Calculated properties

compound; symmetry; case; functional; E_surf [J/m^2]
tetragonal thorium sesquiselenide (Th2Se3); P-4m2, tetragonal; (112)-oriented surface; DFT-r2SCAN; 0.8
cubic MnCo2P(331); Fm-3m, cubic; -; DFT-r2SCAN; 1.9